According to ωB97M-V//ωB97X-D3(BJ), gaseous GaMe2(iPr-amd) (name: (N,N'-diisopropylacetamidinato)dimethylgallium) (remark: the ion is at best metastable) has an excess-electron orbital RMS radius (optimised anion) of 2.0 Å.